formula	symmetry	theory	heat of formation [eV per atom]
Cd2KRb3H8	P-3m1	r2SCAN meta-GGA	-0.2
CoCu2Br4	I-42m	r2SCAN+U+rVV10	-0.5